First-principles data

PBEsol on r2SCAN+rVV10 geometries predicts that BaSnO3 (perovskite) ((001) film at 0% biaxial strain, space group Pm-3m, pseudocubic axes a ≤ b) (remark: this method missed its lab check) has an optical dielectric constant ε_opt (E ∥ a) of 4.95, a high-frequency relative permittivity ε_∞ in the b direction of 4.95 and an ε^∞_cc of 4.95.
PBEsol on r2SCAN+rVV10 geometries gives anatase TiO2 with 1 Zr for Ti in 8 formula units ((001) film at 0% biaxial strain, space group P-42m, the ideal anatase cell's axes a ≤ b) (remark: this method missed its lab check) an optical dielectric constant ε_opt (E ∥ a) of 6.56, a high-frequency relative permittivity ε_∞ in the b direction of 6.56 and an ε^∞_cc of 5.95.
DFT-LDA predicts that rutile TiO2 with 2 Al_Ti and 1 V_O per 16-f.u. cell (lowest arrangement found, (001) film at -1% biaxial strain, space group Fmm2, the ideal rutile cell's axes a ≤ b) (remark: the same calculation in PBEsol on the r2SCAN+rVV10 structure missed its lab check; the rutile cell can't hold a distortion that may lower it) has an optical dielectric constant ε_opt (E ∥ a) of 6.35, a high-frequency relative permittivity ε_∞ in the b direction of 6.35 and an ε^∞_cc of 7.70.
PBEsol on r2SCAN+rVV10 geometries gives a (001) superlattice of perovskite SrTiO3 and LaAlO3 (3 and 1 cation planes in turn, stress-free, space group P4bm, pseudocubic axes a ≤ b) (remark: this method missed its lab check) an optical dielectric constant ε_opt (E ∥ a) of 5.83, a high-frequency relative permittivity ε_∞ in the b direction of 5.83 and an ε^∞_cc of 5.54.
DFT (PBEsol) gives rutile TiO2 with 2 Lu for Ti and 1 O vacancy in 12 formula units (lowest arrangement found, stress-free, space group Pm, the ideal rutile cell's axes a ≤ b) (remark: the same calculation in PBEsol on the r2SCAN+rVV10 structure missed its lab check; the rutile cell can't hold a distortion that may lower it) an optical dielectric constant ε_opt (E ∥ a) of 5.87, a high-frequency relative permittivity ε_∞ in the b direction of 5.87 and an ε^∞_cc of 6.52.
DFT (PBEsol) predicts that (In, V) co-doped rutile TiO2 with 1 In and 1 V on Ti sites in 8 formula units (most stable configuration found, cell and ions fully relaxed, P1 symmetry, ideal rutile axes (a ≤ b)) (remark: the same calculation in PBEsol on the r2SCAN+rVV10 structure missed its lab check) has an optical dielectric constant ε_opt (E ∥ a) of 6.52, a high-frequency relative permittivity ε_∞ in the b direction of 6.45 and an ε^∞_cc of 7.74.
PBEsol on r2SCAN+rVV10 geometries predicts that perovskite SrTiO3 ((111) film clamped to the lattice of SrMoO3, space group Cc, pseudocubic axes a ≤ b ≤ c) (remark: this method missed its lab check; functionals give different space groups) has an optical dielectric constant ε_opt (E ∥ a) of 5.95, a high-frequency relative permittivity ε_∞ in the b direction of 6.04 and an ε^∞_cc of 6.06.
DFT (PBEsol) gives TiO2 (rutile phase, 8-f.u. supercell, 1 Ti replaced with Si) ((101) layer strained to match RuO2 in plane, space group P-1, indexed on the ideal rutile cell) (remark: the same calculation in PBEsol on the r2SCAN+rVV10 structure missed its lab check) an optical dielectric constant ε_opt (E ∥ a) of 6.77, a high-frequency relative permittivity ε_∞ in the b direction of 6.60 and an ε^∞_cc of 8.00.
DFT (PBEsol) gives (Sr, H) co-doped rutile TiO2 (1 Ti-site Sr and 2 interstitial H in 8 f.u.) (lowest-energy configuration in the search, zero-stress geometry, symmetry Cm, a ≤ b along the parent rutile axes) (remark: the same calculation in PBEsol on the r2SCAN+rVV10 structure missed its lab check; the rutile cell is partly reconstructed) an optical dielectric constant ε_opt (E ∥ a) of 5.41, a high-frequency relative permittivity ε_∞ in the b direction of 5.61 and an ε^∞_cc of 5.98.
DFT (PBEsol) predicts that (Sb, N) co-doped anatase TiO2 (1 Sb_Ti + 1 N_O in 8 f.u.) (lowest-energy ordering found, mechanically free, monoclinic Cm, ideal anatase axes chosen so that a ≤ b) (remark: the same calculation in PBEsol on the r2SCAN+rVV10 structure missed its lab check) has an optical dielectric constant ε_opt (E ∥ a) of 6.38, a high-frequency relative permittivity ε_∞ in the b direction of 6.76 and an ε^∞_cc of 6.32.
PBEsol on r2SCAN+rVV10 geometries gives perovskite SrHfO3 with 1 Mg and 2 Ta both substituting for Hf per 8 formula units (stress-free P-1 structure, most stable ordering found, pseudocubic frame with a ≤ b ≤ c) (remark: this method missed its lab check) an optical dielectric constant ε_opt (E ∥ a) of 4.49, a high-frequency relative permittivity ε_∞ in the b direction of 4.46 and an ε^∞_cc of 4.48.
DFT-LDA gives CaTiO3 perovskite with 2 Ga on Ti sites and 1 oxygen vacancy per 8 f.u. (unstressed, most stable arrangement identified, Pm space group, pseudo-cubic notation with a ≤ b ≤ c) (remark: the same calculation in PBEsol on the r2SCAN+rVV10 structure missed its lab check) an optical dielectric constant ε_opt (E ∥ a) of 5.67, a high-frequency relative permittivity ε_∞ in the b direction of 5.63 and an ε^∞_cc of 5.66.
DFT (PBEsol) gives a (110) superlattice of rock-salt SrO and BaO (3 and 1 cation planes in turn, stress-free, space group Pmmm, pseudocubic axes a ≤ b) (remark: the same calculation in PBEsol on the r2SCAN+rVV10 structure missed its lab check) an optical dielectric constant ε_opt (E ∥ a) of 3.99, a high-frequency relative permittivity ε_∞ in the b direction of 3.99 and an ε^∞_cc of 4.00.
PBEsol on r2SCAN+rVV10 geometries predicts that perovskite-phase BaTiO3 with Hf occupying 6 of the Ti sites in 8 formula units (one quasirandom cell at its zero-stress lattice parameters, P4mm space group, pseudocubic axes ordered a ≤ b ≤ c) (remark: this method missed its lab check) has an optical dielectric constant ε_opt (E ∥ a) of 5.04, a high-frequency relative permittivity ε_∞ in the b direction of 5.04 and an ε^∞_cc of 4.87.
PBEsol on r2SCAN+rVV10 geometries predicts that (Y, Sb) co-doped rutile TiO2 with 1 Y and 1 Sb on Ti sites in 8 formula units (lowest-energy configuration found, zero stress, space group C2/m, axes of the ideal rutile cell with a ≤ b) (remark: this method missed its lab check) has an optical dielectric constant ε_opt (E ∥ a) of 5.93, a high-frequency relative permittivity ε_∞ in the b direction of 5.93 and an ε^∞_cc of 6.72.
PBEsol on r2SCAN+rVV10 geometries gives a (101) superlattice of rutile TiO2 and GeO2 (1 and 1 cation planes in turn, stress-free, space group P21/c, the ideal rutile cell's axes) (remark: this method missed its lab check) an optical dielectric constant ε_opt (E ∥ a) of 5.92, a high-frequency relative permittivity ε_∞ in the b direction of 5.93 and an ε^∞_cc of 6.72.